First-principles data

rev-vdW-DF2//r2SCAN+rVV10 gives the reaction Ru(acac)2(CO)2 → Ru(acac)2(CO)* + CO (Ru(acac)2(CO)2 = bis(acetylacetonato)dicarbonylruthenium) at a full inhibitor layer of (dimethylamino)trimethylsilane (bound by SiMe3(NMe2) + H* → SiC3H9* + C2H7N; 0.7 per nm²) on methylated amorphous SiO2 (a model of SiOCH), with 2.8 Si-CH3 and 1.4 OH per nm² (1.45 nm² cell) (remark: not checked against measurements; one patch of a glass that a learned potential made; the slab may have a lower form) an apparent barrier (transition state vs. separated reactants) of 1.36 eV, a ΔE‡ (from the adsorbed state) of 2.27 eV, a ΔE_TS, inhibited minus uninhibited surface, each at its best site of 0.45 eV, a reaction energy with the products still adsorbed, referenced to the separated reactants of 1.25 eV and a ΔE, separated reactants → separated products of 1.45 eV.